Simulation summary

Formula & Space group & System & Theory & Remark & Result \\
\hline
orthorhombic La$_3$FeC$_3$(001) surface & Cmcm & 5.4 Å film & HSE12s & - & net magnetization 0.34 Bohr magnetons per atom \\
monoclinic Eu$_2$ZnIn$_3$ & Cm & - & PET-OMat-S (machine-learned potential) & - & bulk modulus B$_0$ 40 GPa \\
CaYCu2Ga4 & Amm2 & - & r2SCAN & - & mean density of states in a window of roughly ±0.2 eV centred on E$_F$ 0.267 states/eV per atom \\
orthorhombic Ag$_2$GeS$_3$(010) surface & Imm2 & 11.6 Å film & PBEsol & - & surface energy σ 0.22 J/m^2 \\
hexagonal LaZn$_3$N$_3$ & P6$_3$/mmc & copper incorporated on the zinc sublattice (4-fold site), 1 in 18 & PBEsol & doubtful & net spin magnetisation per cell 0.477 Bohr magnetons; max. atomic spin moment m$_s$ 0.116 Bohr magnetons \\
BaWO4 & C2/c & Si substituting for O, 1 in 16 & r2SCAN & - & substitutional energy 7.59 eV \\
rhombohedral CaZrP$_2$ & R3m & - & PET-OMAD-S (machine-learned potential) & - & G$_H$ 38.10 GPa; Young's modulus E in the Hill approximation 98.94 GPa; C$_{11}$ 121.4 GPa; C$_{12}$ 54.72 GPa; C$_{13}$ 58.21 GPa; C$_{33}$ 157.2 GPa \\
Sr3Ca3HfO8 & C2/m & - & LDA & doubtful: it includes the strain energy of another functional's geometry & alloy formation enthalpy from the Fm-3m parent compounds Sr$_6$HfO$_8$ and Ca$_6$HfO$_8$ 31.26 meV atom⁻¹ \\
orthorhombic Ti$_3$Nb$_{13}$ & Amm2 & - & PBEsol & - & mean density of states in a window of roughly ±0.4 eV centred on E$_F$ 1.485 states/eV per atom; G$_H$ 30.31 GPa; Young's modulus E in the Hill approximation 85.71 GPa; polycrystalline Poisson's ratio ν (Hill average) 0.414 \\
monoclinic CaZnAs(010) surface & C2/m & 4.2 Å film & HSE12s & - & calculated direct band gap 1.073 eV \\
monoclinic K$_2$MgZrS$_4$ & P2/m & - & r2SCAN & - & harmonic average of the effective mass of holes over crystal directions 0.712 m0; G$_H$ 31.30 GPa; Young's modulus E in the Hill approximation 78.00 GPa; polycrystalline Poisson's ratio ν (Hill average) 0.246; polycrystalline longitudinal elastic wave velocity v$_l$ 5.665 km s⁻¹; v$_t$ (polycrystal) 3.288 km s⁻¹ \\
T′-La$_2$CuO$_4$ & I4/mmm & - & HSE06 & - & calculated bandgap energy 0.00 eV \\
monoclinic CrRh$_2$Te$_4$(110) surface & C2/m & 11.3 Å film & HSE06 & - & net magnetization 0.57 Bohr magnetons per atom \\
cubic MgScGa & F-43m & - & N12-SX & doubtful: the gap is so narrow that the bands may be crossed or inverted & calculated bandgap energy 0.02 eV \\
Sn & - & slab cut parallel to the (110) plane, about 8 Å thick, with Bi for the outermost Sn & BLYP & - & work function φ 3.70 eV \\
FeRhCoGa & F-43m & (110) surface, 8.2 Å film & SevenNet-0 (machine-learned potential) & - & surface energy σ 1.71 J/m^2 \\